{"formula": "LiCd2GaS4", "sg": "I-4, no. 82", "case": "+3% biaxial strain in the (001) plane", "xc": "CHGNet 0.3.0 (machine-learned potential)", "strain energy Es [meV per atom]": 3.626, "mean in-plane stress σ∥ (positive = tensile) [GPa]": 0.814}
{"formula": "alpha-lead dioxide", "sg": "Pbcn, no. 60", "case": "-0.8% uniaxial strain along [100]", "xc": "BEEF-vdW", "strain energy Es [meV per atom]": 0.179, "σ (uniaxial, tension positive) [GPa]": -0.602}
{"formula": "PdSiTe", "sg": "Pca21", "case": "+2% biaxial strain in the (100) plane", "xc": "DFT-PBEsol", "strain energy Es [meV per atom]": 10.22, "mean in-plane stress σ∥ (positive = tensile) [GPa]": 3.945}
{"formula": "Ruddlesden–Popper Sr3Ti2O7", "case": "-3% biaxial strain in the (110) plane", "xc": "PET-OMat-S+D3(BJ) (machine-learned potential)", "strain energy Es [meV per atom]": 23.76, "mean in-plane stress σ∥ (positive = tensile) [GPa]": -10.33}
{"formula": "CsPbInCl6", "sg": "P312", "case": "-0.75% biaxial strain in the (0001) plane", "xc": "DFT-r2SCAN", "strain energy Es [meV per atom]": 0.367, "mean in-plane stress σ∥ (positive = tensile) [GPa]": -0.183}
{"formula": "InGaPAs", "sg": "Cm, no. 8", "case": "+3% uniaxial strain along [001], other dimensions held", "xc": "DFT-r2SCAN", "strain energy Es [meV per atom]": 8.145, "σ (uniaxial, tension positive) [GPa]": 3.545}
{"formula": "6H-ZnS", "sg": "P63mc", "case": "+1% biaxial strain in the (10-10) plane", "xc": "PET-OMat-S (machine-learned potential)", "strain energy Es [meV per atom]": 1.626, "mean in-plane stress σ∥ (positive = tensile) [GPa]": 1.287}
{"formula": "Ba2SrI6", "sg": "P-62m", "case": "+1.6% uniaxial strain along [11-20], other dimensions held", "xc": "vdW-DF-cx", "strain energy Es [meV per atom]": 1.430, "σ (uniaxial, tension positive) [GPa]": 0.697}
{"formula": "In2Si2O7 (indium disilicate)", "sg": "P2_1/m, no. 11", "case": "-0.75% uniaxial strain along [100]", "xc": "DFT-r2SCAN", "strain energy Es [meV per atom]": 0.338, "σ (uniaxial, tension positive) [GPa]": -1.085}
{"formula": "MgHg3S4", "sg": "R3m, no. 160", "case": "+2.4% biaxial strain in the (0001) plane", "xc": "MACE-MPA-0+D3(BJ) (machine-learned potential)", "strain energy Es [meV per atom]": 8.285, "mean in-plane stress σ∥ (positive = tensile) [GPa]": 2.186}
{"formula": "In3Ga3PAs5", "sg": "R3", "case": "+1% uniaxial strain along [0001]", "xc": "vdW-DF2", "strain energy Es [meV per atom]": 0.744, "σ (uniaxial, tension positive) [GPa]": 0.872}
{"formula": "Ba3Sc4O9", "sg": "R-3", "case": "-3% biaxial strain in the (0001) plane, other dimensions held", "xc": "rigid-ion Morse (force field)", "strain energy Es [meV per atom]": 29.38, "mean in-plane stress σ∥ (positive = tensile) [GPa]": -11.58}
{"formula": "SrCu4Sn2", "sg": "I4/mcm, no. 140", "case": "+2.4% biaxial strain in the (001) plane", "xc": "DFT-HSE06", "remark": "doubtful", "strain energy Es [meV per atom]": 9.718}
{"formula": "Fe3Cu4", "sg": "R3", "case": "+4.5% biaxial strain in the (10-10) plane", "xc": "DFT-PBEsol", "remark": "doubtful", "strain energy Es [meV per atom]": 38.72}
{"formula": "PdAu2", "sg": "C2/m, no. 12", "case": "-3.6% uniaxial strain along [010]", "xc": "MACE-MPA-0 (machine-learned potential)", "strain energy Es [meV per atom]": 4.178, "σ (uniaxial, tension positive) [GPa]": -1.990}
{"formula": "Ta3Sn", "sg": "Pm-3n", "case": "-1% biaxial strain in the (110) plane", "xc": "CHGNet 0.3.0 (machine-learned potential)", "strain energy Es [meV per atom]": 1.766, "mean in-plane stress σ∥ (positive = tensile) [GPa]": -1.580}